Computed values

[DFT (r2SCAN)] La3Zn2In in P4/mmm (remark: metallic, and in good metals electrons carry most of the heat): bulk over shear modulus = 2.08, longitudinal sound speed = 3.51 km/s, transverse sound speed = 1.90 km/s, mean sound speed = 2.12 km/s, Debye temperature = 208 K, minimum lattice thermal conductivity = 0.44 W/(m K)
[r²SCAN+rVV10] C16H16BClFeO3 in P-1: field gradient Vzz (Cl) = 18.3 ×10²¹ V/m², field gradient's asymmetry (Cl) = 0.53, quadrupole coupling size (Cl) = 36.1 MHz, highest NQR line (Cl) = 18.9 MHz
[DFT (r2SCAN)] Y7Ru2Te2 in Imm2: elastic constant (C11) = 116 GPa, elastic constant (C12) = 40.9 GPa, elastic constant (C13) = 53.1 GPa, elastic constant (C22) = 101 GPa, elastic constant (C23) = 41.9 GPa, elastic constant (C33) = 95.8 GPa
[DFT (r2SCAN)] K3CuMg2F9 in C2/m: electron effective mass = 40.00 electron masses
[r²SCAN+U] CaNiO3 in I4/mcm: interband ε2 (0.5 eV) = 37, interband ε2 (0.75 eV) = 24, interband ε2 (1 eV) = 13, interband ε2 (1.25 eV) = 8.9, interband ε2 (1.5 eV) = 6.6, interband ε2 (2 eV) = 5.4
[r²SCAN shifted to the HSE06 gap] PbAs2O6 in P6_3/mcm: refractive index at long wavelengths = 1.99, electronic permittivity = 3.98, refractive index at 589 nm = 2.04, birefringence at long wavelengths = 0.024, birefringence at 589 nm = 0.030, Abbe number = 32; vs experiment: PbAs2O6 (P-31m): refractive index = 2.2 (mean index, visible light)
[DFT (r2SCAN)] Sr2LaPtO6 in P2_1/c: resistivity times mean free path along worst axis = 166 ×10⁻¹⁶ Ω m², spin polarisation of current = -100 %
[DFT (r2SCAN)] Cu2UO2(AsO4)2 in C2/m: formation energy = -1.7 eV per atom
[r²SCAN+U] CeCoCr2O8 in Cm: field gradient Vzz (Co) = -8.90 ×10²¹ V/m², field gradient's asymmetry (Co) = 0.08, quadrupole coupling size (Co) = 90.3 MHz, highest NQR line (Co) = 19.3 MHz
[DFT (r2SCAN)] SrMg6In6 in Immm: bulk modulus = 42 GPa
[r²SCAN+rVV10] CsAgNpSe3 in Cmcm: mean Bader charge (Cs) = 0.80 e, mean Bader charge (Ag) = 0.18 e, mean Bader charge (Np) = 1.89 e, mean Bader charge (Se) = -0.95 e
[DFT (r2SCAN)] LaRhCuSn2 in P21/m: volume = 22 Å³ per atom